First-principles data

We ran CCSD(T)//ωB97X-D3(BJ) on the gas-phase dissociative ionization e⁻ + MoMe2 → MoMe⁺ + CH3 + 2 e⁻ (remark: not checked against measurements) and found that its thermochemical threshold energy at 0 K is 9.66 eV. When dissociative electron attachment to gas-phase SeCl(SH) yielding Cl⁻ and Se(SH) is calculated with B2GP-PLYP-D3(BJ)//ωB97X-D3(BJ) (remark: not checked against measurements), the thermochemical threshold energy at 0 K is -1.20 eV. When the reaction ReH3(g) + e⁻ → ReH2⁻(g) + H(g) is calculated with ωB97M-V//ωB97X-D3(BJ) (remark: not checked against measurements; a ground state's spin is unsure), the thermochemical threshold energy at 0 K is 1.11 eV. When the gas-phase dissociative electron attachment e⁻ + SeO2F2 → SeOF2⁻ + O is calculated with ωB97M-V//ωB97X-D3(BJ) (remark: not checked against measurements; unsure, as CCSD(T) disagrees), the thermochemical threshold energy at 0 K is 0.03 eV. When the gas-phase ion-pair formation e⁻ + SnH2(NCMe) → SnH2⁻ + MeCN⁺ + e⁻ (NCMe: acetonitrile) is calculated with ωB97M-V//ωB97X-D3(BJ) (remark: not checked against measurements), the thermochemical threshold energy at 0 K is 11.31 eV. We ran r2SCAN-D4//ωB97X-D3(BJ) on electron-impact polar dissociation of Co(O2CH) gas to O2CH⁻ + Co⁺ (remark: not checked against measurements; the double hybrid and the other functionals disagree) and found that its thermochemical threshold energy at 0 K is 8.44 eV. When the gas-phase electron-impact dissociative ionization e + CF3OCH3 → CF3OCH2⁺ + H + 2e (parent molecule: methyl trifluoromethyl ether) is calculated with CCSD(T)//ωB97X-D3(BJ), the thermochemical threshold energy at 0 K is 12.37 eV. We ran B2GP-PLYP-D3(BJ)//ωB97X-D3(BJ) on the gas-phase dissociative ionization e⁻ + IrI(CO) → Ir(CO)⁺ + I + 2 e⁻ (remark: not checked against measurements; a ground state's spin is unsure) and found that its thermochemical threshold energy at 0 K is 10.98 eV. When the gas-phase dissociative ionization e⁻ + BH(NMe2) → BH + NMe2⁺ + 2 e⁻ is calculated with CCSD(T)//ωB97X-D3(BJ) (remark: not checked against measurements; a ground state's spin is unsure; the ion is taken intact, though it has a lower isomer), the thermochemical threshold energy at 0 K is 13.49 eV. We ran B2GP-PLYP-D3(BJ)//ωB97X-D3(BJ) on the gas-phase dissociative ionization e⁻ + Fe(PF3) → Fe⁺ + PF3 + 2 e⁻ (remark: not checked against measurements; a ground state's spin is unsure) and found that its thermochemical threshold energy at 0 K is 7.89 eV. We ran CCSD(T)//ωB97X-D3(BJ) on the reaction FeCl(g) + e⁻ → Fe⁺(g) + Cl⁻(g) + e⁻ (remark: not checked against measurements; a ground state's spin is unsure) and found that its thermochemical threshold energy at 0 K is 7.80 eV. When the reaction TiF4(OH2)(g) + e⁻ → TiF4⁺(g) + H2O(g) + 2e⁻ is calculated with PBE0-D3(BJ)//ωB97X-D3(BJ) (remark: not checked against measurements), the thermochemical threshold energy at 0 K is 14.74 eV. When the gas-phase dissociative ionization e⁻ + ZnBr → Zn + Br⁺ + 2 e⁻ is calculated with ωB97M-V//ωB97X-D3(BJ) (remark: not checked against measurements), the thermochemical threshold energy at 0 K is 13.26 eV. We ran CCSD(T)//ωB97X-D3(BJ) on dissociative electron attachment to gas-phase GeH2F yielding F⁻ and GeH2 (remark: not checked against measurements) and found that its thermochemical threshold energy at 0 K is 0.85 eV. We ran ωB97M-V//ωB97X-D3(BJ) on the gas-phase dissociative ionization e⁻ + SiMe2(SH) → SiMe(SH) + CH3⁺ + 2 e⁻ (remark: not checked against measurements) and found that its thermochemical threshold energy at 0 K is 11.85 eV. We ran ωB97M-V//ωB97X-D3(BJ) on the gas-phase dissociative electron attachment e⁻ + AuCl(CNMe) → AuCl + CNMe⁻ (as loosely held pieces) (CNMe: methyl isocyanide) (remark: not checked against measurements) and found that its thermochemical threshold energy at 0 K is 2.91 eV. We ran B2GP-PLYP-D3(BJ)//ωB97X-D3(BJ) on the gas-phase dissociative electron attachment e⁻ + GaF3(NHMe2) → GaF2(NHMe2)⁻ (as loosely held pieces) + F (remark: not checked against measurements) and found that its thermochemical threshold energy at 0 K is 3.75 eV. We ran PBE0-D3(BJ)//ωB97X-D3(BJ) on the gas-phase dissociative electron attachment e⁻ + Hhfac → hfac + H⁻ (parent molecule: hexafluoroacetylacetone (enol), hfac: the neutral radical of the hexafluoroacetylacetonato ligand) (remark: not checked against measurements) and found that its thermochemical threshold energy at 0 K is 3.56 eV. We ran B2GP-PLYP-D3(BJ)//ωB97X-D3(BJ) on the gas-phase dissociative electron attachment e⁻ + Ta(CH2Ph)Cl4 → Ta(CH2Ph)Cl3⁻ + Cl (remark: not checked against measurements) and found that its thermochemical threshold energy at 0 K is 1.92 eV. When the gas-phase dissociative ionization e⁻ + Co(CO)(NO)(SMe2) → Co(CO)(SMe2) + NO⁺ + 2 e⁻ is calculated with B2GP-PLYP-D3(BJ)//ωB97X-D3(BJ) (remark: not checked against measurements; spin-contaminated; an electronic state is unsure), the thermochemical threshold energy at 0 K is 11.59 eV. When the gas-phase dissociative ionization e⁻ + Ti(NH2)2(NMe2)2 → Ti(NH2)(NMe2)2⁺ + NH2 + 2 e⁻ is calculated with B2GP-PLYP-D3(BJ)//ωB97X-D3(BJ) (remark: not checked against measurements), the thermochemical threshold energy at 0 K is 9.48 eV. We ran r2SCAN-D4//ωB97X-D3(BJ) on the gas-phase dissociative electron attachment e⁻ + iPrOH → iPr⁻ + OH (parent molecule: isopropanol) (remark: not checked against measurements) and found that its thermochemical threshold energy at 0 K is 4.13 eV. When the gas-phase dissociative ionization e⁻ + RhCp(CO)(PF3) → Rh(CO)(PF3) + Cp⁺ + 2 e⁻ is calculated with r2SCAN-D4//ωB97X-D3(BJ) (remark: not checked against measurements), the thermochemical threshold energy at 0 K is 11.97 eV. When the gas-phase dissociative electron attachment e⁻ + RuCp2 → RuCp⁻ + Cp is calculated with PBE0-D3(BJ)//ωB97X-D3(BJ) (remark: not checked against measurements; a ground state's spin is unsure), the thermochemical threshold energy at 0 K is 5.30 eV. We ran ωB97M-V//ωB97X-D3(BJ) on the gas-phase electron-impact dissociative ionization e + AlOCl2 → AlCl2⁺ + O + 2e (remark: not checked against measurements) and found that its thermochemical threshold energy at 0 K is 12.38 eV. We ran PBE0-D3(BJ)//ωB97X-D3(BJ) on IO(g) + e⁻ → O⁻(g) + I(g) (remark: not checked against measurements) and found that its thermochemical threshold energy at 0 K is 0.92 eV. When the gas-phase dissociative ionization e⁻ + Co(CO)(NO)(CNMe) → Co(CO)(NO) + CNMe⁺ + 2 e⁻ (CNMe: methyl isocyanide) is calculated with B2GP-PLYP-D3(BJ)//ωB97X-D3(BJ) (remark: not checked against measurements), the thermochemical threshold energy at 0 K is 12.96 eV. When the gas-phase electron-impact dissociative ionization e + ZrClBr → ZrBr⁺ + Cl + 2e is calculated with B2GP-PLYP-D3(BJ)//ωB97X-D3(BJ) (remark: not checked against measurements), the thermochemical threshold energy at 0 K is 11.84 eV. We ran ωB97M-V//ωB97X-D3(BJ) on the gas-phase dissociative ionization e⁻ + GaH2(NMe2) → GaH(NMe2)⁺ + H + 2 e⁻ (remark: not checked against measurements) and found that its thermochemical threshold energy at 0 K is 10.02 eV. We ran CCSD(T)//ωB97X-D3(BJ) on the gas-phase dissociative ionization e⁻ + SiH3CH2SiH2Me → SiH3CH2SiHCH3 + H⁺ + 2 e⁻ (parent molecule: 1,3-disilabutane) (remark: not checked against measurements) and found that its thermochemical threshold energy at 0 K is 17.54 eV. When the electron-induced loss of a singly charged chlorine cation from gas-phase Si(SiH3)Cl2 leaving neutral Si(SiH3)Cl and 2 free electrons is calculated with PBE0-D3(BJ)//ωB97X-D3(BJ) (remark: not checked against measurements), the thermochemical threshold energy at 0 K is 16.70 eV. When the gas-phase dissociative ionization e⁻ + HfCl3(NEt2) → HfCl3⁺ + NEt2 + 2 e⁻ is calculated with B2GP-PLYP-D3(BJ)//ωB97X-D3(BJ) (remark: not checked against measurements), the thermochemical threshold energy at 0 K is 12.13 eV.